With the study of a defect (r²SCAN+rVV10, against HSE06's band edges), we obtain for iron in an interstitial position (Feᵢ) in Hg₂MgTe₃ (Cc) a defect's formation energy in mid-gap, under the growth that favours it of 1.35 eV and an interstitial's formation energy in mid-gap, from its element of 1.35 eV. With the study of a defect (r²SCAN, against HSE06's band edges), we obtain for a cadmium-for-bismuth substitution (Cd_Bi) in Bi₂TeO₆ (Cmce) a defect's formation energy in mid-gap, under the growth that favours it of 1.23 eV. With the study of a defect (r²SCAN, against HSE06's band edges), we obtain for a germanium-for-molybdenum substitution (Ge_Mo) in β′-MoO₃ a defect's formation energy in mid-gap, under the growth that favours it of 3.42 eV. With the study of a defect (r²SCAN, against HSE06's band edges), we obtain for P on Bi's site in Bi2O2S (Pnnm) a defect's formation energy in mid-gap, under the growth that favours it of 1.55 eV. Calculations on a ruthenium-for-indium substitution (Ru_In) in In₂SrO₄ (Pnma) with the study of a defect (r²SCAN, against HSE06's band edges) yield a defect's formation energy in mid-gap, under the growth that favours it of -0.11 eV. Calculations on copper in an interstitial position (Cuᵢ) in Bi₂O₂Te (I4/mmm) with the study of a defect (r²SCAN, against HSE06's band edges) yield a defect's formation energy in mid-gap, under the growth that favours it of 0.93 eV and an interstitial's formation energy in mid-gap, from its element of 0.93 eV. Calculations on a chromium-for-aluminum substitution (Cr_Al) in Al₂Y₄O₉ (P2₁/c) with the study of a defect (r²SCAN, against HSE06's band edges) yield a defect's formation energy in mid-gap, under the growth that favours it of 0.95 eV. Calculations on a gold-for-gallium substitution (Au_Ga) in β-Ga₂O₃ with the study of a defect (r²SCAN, against HSE06's band edges) yield a defect's formation energy in mid-gap, under the growth that favours it of 3.09 eV. With the study of a defect (r²SCAN, against HSE06's band edges), we obtain for a beryllium-for-aluminum substitution (Be_Al) in Al₂GeTe (I4̄2d) a defect's formation energy in mid-gap, under the growth that favours it of 0.73 eV. With the study of a defect (r²SCAN, against HSE06's band edges), we obtain for a rhodium-for-zirconium substitution (Rh_Zr) in TaZrN₃ (Pnma) a defect's formation energy in mid-gap, under the growth that favours it of 4.25 eV and a defect's formation energy in mid-gap on its cheapest site, under the growth that favours it of 4.25 eV. Calculations on nickel in an interstitial position (Niᵢ) in TiPtSr₂O₆ (I4/m) with the study of a defect (r²SCAN, against HSE06's band edges, with one trapped carrier's self-interaction removed) yield a defect's formation energy in mid-gap, under the growth that favours it of 3.92 eV and an interstitial's formation energy in mid-gap, from its element of 2.08 eV. Calculations on chlorine in an interstitial position (Clᵢ) in orthorhombic CaGeO₃ perovskite with the study of a defect (r²SCAN, against HSE06's band edges, with one trapped carrier's self-interaction removed) yield a defect's formation energy in mid-gap, under the growth that favours it of 7.72 eV and an interstitial's formation energy in mid-gap, from its element of 6.52 eV.